{"formula": "In2GaAl4P7", "sg": "Imm2", "xc": "HISS", "calculated widest gap near the Fermi level [eV]": 2.289, "calculated gap between filled and empty levels [eV]": 2.289}
{"formula": "Ba2MgF6", "sg": "I4/mmm", "xc": "DFT-PBEsol", "mean electron effective mass [m_e]": 0.66}